First-principles data

Task: estimate the MGGAC result for the (110) surface of HfPdAgIn in F-43m (7.0 Å film) (remark: doubtful).
Answer: density of states within about 0.2 eV of the Fermi level 0.767 states/eV per atom

Task: estimate the hybrid DFT (HSE06) result for the (001) surface plane of TaV₅W₆ in #71 (6.5 Å thick film).
Answer: density of states within about 0.2 eV of the Fermi level 0.788 states/eV per atom

Q: What does hybrid DFT (HSE06) give for the (0001) surface plane of MgNi₂Cu₃ in #166 (18.8 Å thick film) (remark: doubtful)?
A: The density of states within about 0.2 eV of the Fermi level is 0.449 states/eV per atom.

Task: estimate the DFT (LDA) result for LaNiSi2 in R-3m.
Answer: density of states within about 0.2 eV of the Fermi level 0.410 states/eV per atom and mean Fermi velocity 5.293 10⁵ m/s

Q: What does hybrid DFT (HSE06) give for HfCoSi₂ in #63?
A: The density of states within about 0.2 eV of the Fermi level is 0.298 states/eV per atom.

Q: What does r2SCAN+SOC give for the (101̄0) surface plane of Zr₆SiSb₂ in #189 (13.0 Å thick film)?
A: The density of states within about 0.2 eV of the Fermi level is 0.755 states/eV per atom.

Q: What does hybrid DFT (HSE06) give for the (110) surface of TaPdZn2 in P4/mmm (6.1 Å film) (remark: doubtful: the k-mesh, or the interpolation on it, may be too coarse)?
A: The density of states within about 0.2 eV of the Fermi level is 0.612 states/eV per atom.

Q: What does DFT (r2SCAN) give for the (100) surface of CaPdPtGe2 in I-4m2 (4.3 Å film)?
A: The density of states within about 0.2 eV of the Fermi level is 0.625 states/eV per atom.

Task: estimate the DFT (LDA) result for the (110) surface plane of Co₂AgAl₃ in #123 (10.0 Å thick film).
Answer: density of states within about 0.2 eV of the Fermi level 0.539 states/eV per atom

Task: estimate the hybrid DFT (HSE06) result for the (0001) surface plane of TaNi₃ in #194 (8.5 Å thick film).
Answer: density of states within about 0.2 eV of the Fermi level 0.469 states/eV per atom

Task: estimate the BEEF-vdW result for Co4Pd in P-3m1.
Answer: density of states within about 0.2 eV of the Fermi level 0.841 states/eV per atom, spin polarisation near the Fermi level -65.11 % and largest spin moment on one atom 1.747 μB

Q: What does DFT-PBEsol give for the (100) surface plane of Hf₅In₂ in #12 (12.6 Å thick film)?
A: The density of states within about 0.2 eV of the Fermi level is 1.137 states/eV per atom.

Q: What does DFT (LDA) give for the (101) surface plane of Nb₂Si in #140 (9.8 Å thick film)?
A: The density of states within about 0.2 eV of the Fermi level is 0.894 states/eV per atom.

Q: What does BEEF-vdW give for a (10-10) film of Mg6MnGa2 (about 14 Å thick (on the ordered crystal's own axes), with In for the outermost Ga)?
A: The density of states within about 0.2 eV of the Fermi level is 0.635 states/eV per atom, the spin polarisation near the Fermi level is -34.78 % and the largest spin moment on one atom is 3.322 μB.

Task: estimate the hybrid DFT (HSE06) result for the (110) surface plane of Ti₂TaFe in #123 (10.5 Å thick film).
Answer: density of states within about 0.2 eV of the Fermi level 0.620 states/eV per atom

Task: estimate the DFT-PBEsol result for the (001) surface plane of La₉Ga₄ in #87 (7.6 Å thick film).
Answer: density of states within about 0.2 eV of the Fermi level 1.317 states/eV per atom

Task: estimate the HISS result for the (100) surface plane of Y₃Ge₂ in #127 (3.8 Å thick film).
Answer: density of states within about 0.2 eV of the Fermi level 1.004 states/eV per atom

Q: What does DFT (r2SCAN) give for Ru₂BiO₆ in #162?
A: The density of states within about 0.2 eV of the Fermi level is 0.814 states/eV per atom.

Task: estimate the vdW-DF-C09 result for a (10-10) film of MgRh2 (about 13 Å thick, with Cd for the outermost Mg).
Answer: density of states within about 0.2 eV of the Fermi level 0.919 states/eV per atom

Task: estimate the WC result for the (100) surface plane of Ag₂GaAl₆ in #12 (16.9 Å thick film).
Answer: density of states within about 0.2 eV of the Fermi level 0.446 states/eV per atom

Task: estimate the BEEF-vdW result for Ti₅NbCo₄ in #123.
Answer: density of states within about 0.2 eV of the Fermi level 0.984 states/eV per atom, spin polarisation near the Fermi level 24.81 % and largest spin moment on one atom 0.992 μB

Q: What does r2SCAN+SOC give for the (101̄1) surface plane of Ag₆Cu in #148 (14.2 Å thick film)?
A: The density of states within about 0.2 eV of the Fermi level is 0.291 states/eV per atom.

Task: estimate the DFT (r2SCAN) result for the (100) surface of Ba4Sr2Ca3 in C2/m (9.4 Å film) (remark: doubtful).
Answer: density of states within about 0.2 eV of the Fermi level 1.648 states/eV per atom

Q: What does DFT (r2SCAN) give for the (101̄0) surface plane of TaW₆ in #148 (3.4 Å thick film)?
A: The density of states within about 0.2 eV of the Fermi level is 1.050 states/eV per atom.

Task: estimate the r2SCAN+SOC result for the (101̄0) surface plane of Sc₂AuAl₃ in #194 (13.9 Å thick film).
Answer: density of states within about 0.2 eV of the Fermi level 0.746 states/eV per atom

Q: What does r2SCAN+SOC give for the (110) surface of ScHfZn2 in P4/mmm (4.6 Å film)?
A: The density of states within about 0.2 eV of the Fermi level is 1.230 states/eV per atom.

Q: What does MS-PBEl give for ordered W₀.₅Mo₀.₅Si in #99?
A: The density of states within about 0.2 eV of the Fermi level is 0.304 states/eV per atom and the mean Fermi velocity is 4.367 10⁵ m/s.

Q: What does optB88-vdW give for Au₂Zn₂In in #139?
A: The density of states within about 0.2 eV of the Fermi level is 0.331 states/eV per atom.

Q: What does SG4 give for the (11-20) surface of TaNbInC in P-6m2 (7.9 Å film)?
A: The density of states within about 0.2 eV of the Fermi level is 0.718 states/eV per atom.

Task: estimate the DFT (r2SCAN) result for the (100) surface plane of Nb₄N₅ in #87 (10.2 Å thick film).
Answer: density of states within about 0.2 eV of the Fermi level 0.301 states/eV per atom

Task: estimate the r2SCAN+rVV10 result for the (100) surface of Y4InSe3 in I4/mmm (8.7 Å film) (remark: doubtful).
Answer: density of states within about 0.2 eV of the Fermi level 0.326 states/eV per atom

Task: estimate the HSE12 result for the (100) surface plane of MnCoGa in #107 (4.4 Å thick film).
Answer: density of states within about 0.2 eV of the Fermi level 0.207 states/eV per atom, spin polarisation near the Fermi level 63.39 % and largest spin moment on one atom 4.230 μB